* Ag4Cu (I4/mmm, #139): HISS electronic DOS in a window of about ±0.4 eV centered on the Fermi energy 0.218 states/eV per atom